DFT results

- clean amorphous Al2O3 surface, one impact of a neutral 15 eV Ar atom, normal incidence, aimed at a point 0.1 Å from the middle of the widest gap between the top atoms, trajectory passing 0.60 Å from O 1.6 Å below the top and 1.78 Å from Al 1.7 Å below the top, slab at 0 K, depth measured down from the host's highest atom, negative above it: r2SCAN molecular dynamics (remark: one trajectory, not a mean; a learned potential made the glass) E_k(slab) after 1.3 fs 0.00 eV, E_k(slab) after 8.9 fs 0.00 eV, E_k(slab) after 16.7 fs 0.09 eV, E_k(slab) after 25.7 fs 2.72 eV, E_k(slab) after 42.9 fs 4.84 eV, E_k(slab) after 77.6 fs 4.73 eV
- bare Si(100), with buckled dimers (p(2×2)), one impact of a neutral 50 eV Xe atom, incident along the normal, aimed at a point 0.1 Å from the highest Si atom, on a line that passes 0.10 Å from Si at the top and 1.82 Å from Si 1.4 Å below the top, slab at 0 K, depths below the host's highest atom, negative above it: r2SCAN molecular dynamics (remark: one trajectory, not a mean) E_k(slab) after 42.3 fs 21.18 eV, E_k(slab) after 54 fs 23.98 eV, E_k(slab) after 111.3 fs 15.76 eV, E_k(slab) after 228.4 fs 9.38 eV, E_k(slab) after 354.4 fs 7.89 eV, E_k(slab) after 522.4 fs 6.75 eV
- bare monoclinic HfO2(-111), one impact of a neutral 25 eV Ar atom, incident at 30° from the normal, on a line that passes 1.97 Å from O 1.0 Å below the top and 0.48 Å from Hf 1.5 Å below the top, slab at 0 K, depths below the host's highest atom, negative above it: r2SCAN molecular dynamics (remark: one trajectory, not a mean) E_k(slab) after 1.2 fs 0.00 eV, E_k(slab) after 7.1 fs 0.00 eV, E_k(slab) after 13 fs 0.00 eV, E_k(slab) after 18.9 fs 0.00 eV, E_k(slab) after 24.9 fs 0.05 eV, E_k(slab) after 30.9 fs 0.34 eV